Simulation summary

RhLaAsF (100) [No. 129], 12.0-Å-thick slab; PBEsol; density of electronic states g(E) within roughly 0.2 eV on either side of the Fermi level 0.353 states/eV per atom
Sc<sub>2</sub>N [No. 166]; r2SCAN; ΔH<sub>f</sub> -1.42 eV per atom
B2 NiMn [Pm-3m]; PBEsol; lattice constant a 2.869 Å [measured: a = 2.97 Å (β, cubic, powder, precipitate isolated from aged Fe-Ni-Mn martensite, X-ray diffraction)]
Co<sub>4</sub>VTi<sub>3</sub> [No. 123]; PET-OMat-S (machine-learned potential); mean atomic volume 13.0 Å3/atom